First-principles data

With SevenNet-l3i5 (machine-learned potential), we obtain for Mg3PdCo8 (No. 115) (remark: without LO-TO splitting) a highest zone-center phonon frequency of 318 cm-1. Calculations on RuMoCN (No. 156) with MS2 (remark: doubtful: it includes the strain energy of another functional's geometry) yield a formation energy of 0.14 eV/atom. With PET-OMat-S (machine-learned potential), we obtain for NiPt (P-6m2) a volume of 13.5 Å³/atom. With RPBE, we obtain for a two-dimensional crystal of Bi2ScIn3Sb2Te12 (remark: doubtful) an electron affinity of 4.91 eV. Calculations on lanthanum disilicate (La2Si2O7) (No. 11) (+1.5% equibiaxial strain in (001)) with DFT-r2SCAN (remark: doubtful: two programs disagree under PBEsol) yield a mean electron effective mass of 0.93 m_e. Calculations on GeSiN2O (No. 8) (-2.25% equibiaxial strain in (001)) with DFT-PBEsol yield a calculated smallest direct gap of 3.714 eV. Calculations on GaAl3 (No. 65) with WC (remark: doubtful) yield a mean Fermi velocity of 11.33 10⁵ m/s. Calculations on SnMgO2 (P4mm) (at 4 GPa) with revPBE+D3(BJ) yield a calculated band gap of 0.95 eV. With HSE06@PBE, we obtain for Hf3Zr2S3Se7 (No. 156) (+0.75% equibiaxial strain in (0001)) a calculated smallest direct gap of 1.984 eV. Calculations on CaCd2P2 (No. 164) (-1% equibiaxial strain in (0001)) with PET-OMat-S (machine-learned potential) yield an energy relative to the unstrained cell of 1.864 meV/atom and a mean in-plane stress, positive in tension of -1.331 GPa. Calculations on GaB4P5 (No. 8) (+2.4% biaxial strain in (001), no Poisson relaxation) with DFT-PBEsol yield a mean electron effective mass of 0.31 m_e. Calculations on Li2TaNbO6 (No. 146) (-1% strain applied along the [0001] axis) with DFT-PBEsol yield a mean transverse strain of 0.295 %. Calculations on PtPd2NiSi4 (No. 6) ([001]–[010] shear strain: +2.25%) with DFT-PBEsol yield a density of states within about 0.4 eV of the Fermi level of 0.283 states/eV per atom, an energy relative to the unstrained cell of 2.102 meV/atom and a shear stress of 2.154 GPa. Calculations on TiCrCSi (No. 160) (-4.5% strain applied along the [0001] axis) with rSCAN yield a density of states within about 0.2 eV of the Fermi level of 0.702 states/eV per atom and a mean Fermi velocity of 2.386 10⁵ m/s. With DFT-PBEsol, we obtain for Heusler Ni2MnSn (No. 225) (-2.25% biaxial strain in (111), no Poisson relaxation) a net magnetic moment of 0.97 μB/atom. In experiments on unstrained Ni2MnSn (L2_1 Heusler, Fm-3m), the saturation moment per atom is 1.05 μB. Calculations on HfNb2TiO8 (No. 35) with MACE-MPA-0 (machine-learned potential) yield a lowest optical phonon at the zone centre (negative if imaginary) of 74.45 cm⁻¹. Calculations on InGaSe2 (No. 23) (+1% equibiaxial strain in (001)) with DFT-PBE yield an energy relative to the unstrained cell of 0.846 meV/atom and a mean in-plane stress, positive in tension of 0.554 GPa. With MACE-MPA-0+D3(BJ) (machine-learned potential), we obtain for Cd3Mg3SSe5 (No. 156) an elastic constant C44 of 11.94 GPa, a Poisson's ratio (Hill average) of 0.369, a longitudinal speed of sound in a polycrystal of 3.892 km/s, a transverse speed of sound in a polycrystal of 1.775 km/s and an elastic Debye temperature of 198.8 K. Calculations on Pb8S3Se5 (No. 6) (+0.8% equibiaxial strain in (001)) with DFT-PBEsol yield a calculated smallest direct gap of 0.312 eV. With DFT (LDA), we obtain for InBSb2 (No. 156) a density of states within about 0.2 eV of the Fermi level of 0.229 states/eV per atom and a mean Fermi velocity of 4.781 10⁵ m/s. Calculations on tungsten digermanide (WGe2) (No. 139) (at 1.5 GPa) with DFT-r2SCAN yield a density of states within about 0.2 eV of the Fermi level of 0.199 states/eV per atom and a mean Fermi velocity of 4.711 10⁵ m/s. With B3LYP, we obtain for YSc3InN5 (No. 107) a calculated smallest direct gap of 1.659 eV. With PET-OMAD-S (machine-learned potential), we obtain for Ag5As (R32) (-0.8% biaxial strain in the (0001) plane) an energy relative to the unstrained cell of 1.068 meV/atom and a mean in-plane stress, positive in tension of -1.480 GPa. With WC, we obtain for AlGaO3 (No. 161) (+3.6% biaxial strain in (0001), no Poisson relaxation) a hole mass (harmonic mean over directions) of 1.862 m_e.